Simulation summary

crystal; space group; theory; remark; energy relative to the Fd-3m order [meV/atom]
NbW; No. 65; HSE06 hybrid DFT; doubtful: it includes the strain energy of another functional's geometry; 15.79